Simulation summary

With DFT-PBE, we obtain for Ni3In2Sb2 [Cm] (+1.5% biaxial strain in the (010) plane) an electronic density of states near the Fermi level (within about 0.2 eV) of 0.454 states/eV per atom, an E(ε) − E(0) of 3.295 meV atom⁻¹ and an average of the two in-plane principal stresses (tension taken as positive) of 1.891 GPa.
With DFT-r2SCAN, we obtain for niobium(V) oxide [P2/m] (under uniaxial strain of -3% in the [010] direction) a distance from oxygen to the furthest atom in its first coordination sphere of 2.205 Å and a ⟨ε<sub>⊥</sub>⟩ of 0.633 %.
Calculations on ordered Al<sub>0.25</sub>Ga<sub>0.75</sub>N [P3m1] (under uniaxial strain of -1.5% in the [11-20] direction) with PET-OMAD-S (machine-learned potential) yield a V/N of 11.1 A^3/atom.
Calculations on vaterite calcium carbonate (Ama2 model) (at p = 5 GPa) with DFT-PBE yield a distance from oxygen to the furthest atom in its first coordination sphere of 1.297 Å and a ΔV/V of -8.326 %.